First-principles data

HSE predicts that an O vacancy with added 2 H near the interface of SiO2 on Si(001) (model 3) (5.6 angstroms inside the SiO2 (amorphous) from interface 1) (remark: one site in one model; the passivant doesn't stay bonded at the defect; its rebonding leaves an atom further out short of a bond; the defect moves or rebonds away from this site) has a total spin magnetization in charge state +4 of 0.00 μB.